## Ag2SnAsSe4 in P1, neutral As vacancy, 32-atom cell
PBEsol results
electronic density of states near the Fermi level (within about 0.4 eV): 0.387 states/eV per atom

## Y2Ir3PdGa4 in P-4m2, Va(Ga)⁰ (site 1 of 3), calculated in a cell of 30 atoms
LDA results
electronic density of states near the Fermi level (within about 0.4 eV): 0.509 states/eV per atom

## (100) Ti3In surface in I4/mmm, film 8.0 angstroms in thickness
PBEsol results
E_vac − EF: 4.1 eV

## MnGa4 in R-3m, Al substituting for Ga, 1 in 24
PBEsol+DMFT results
max. long-lived d moment (PM state): 0.656 μ_B
largest instantaneous d-shell magnetic moment: 1.990 μ_B

## LaPdGa2Al4 in P4/mmm
HSE06 results
remark: doubtful
electronic density of states near the Fermi level (within about 0.4 eV): 0.184 states/eV per atom

## Pd2InO4 in I41/a, H(i)⁰, 28-atom supercell, elemental reference states
AM05 results
remark: doubtful: it includes the strain energy of another functional's geometry
formation enthalpy: -0.8 eV

## Nb4MoCN4 in P3m1, Va(Nb)⁰ (site 4 of 4), 40-atom supercell, elemental reference states
HSE06 results
remark: doubtful: it includes the strain energy of another functional's geometry
formation enthalpy: 4.6 eV

## MoPd2 in R-3m, (11-20) surface, 11.0 Å film
r2SCAN results
electronic density of states near the Fermi level (within about 0.2 eV): 0.862 states/eV per atom